r2SCAN+D3(BJ)-ATM predicts that LiTaSe₃ in R3c, #161 (remark: doubtful: the cells may differ in a second way, such as a distortion that only some of them made, so their differences needn't come from the stated change) has a static relative permittivity of 45. r²SCAN predicts that ZrGa2-type TiAl₂ has a ρ(300 K) of 16 μΩ cm. r²SCAN predicts that TaNbW₂ in Imm2, #44 has a ΔE_f of -0.1 eV/atom. BEEF-vdW predicts that Cs₄BeP₂ in R3̄m, #166 has a hole effective mass (harmonic mean over directions) of 1.392 m_e.